DFT results

Calculations on an O atom (bonded to 2 In and 1 Ga; 3.75 Å from the defect) at interstitial H (charge -1; as H on metal; nearest metals Zn at 1.6 Å, Zn at 1.7 Å, Zn at 3.0 Å, Ga at 3.1 Å and Zn at 3.2 Å) in non-crystalline InGaZnO4 with DFT-r2SCAN (remark: not checked against measurements; a learned potential made the glass; usually not the lowest form at this charge; without the cell's charged background, about 0.2 eV higher per unit of positive charge; with the core hole its sign may differ) yield an initial-state O 1s binding energy relative to the average for oxygen in the defect-free film of -0.55 eV and an initial-state chemical shift of the O 1s XPS binding energy from the same atom's defect-free value of 0.03 eV.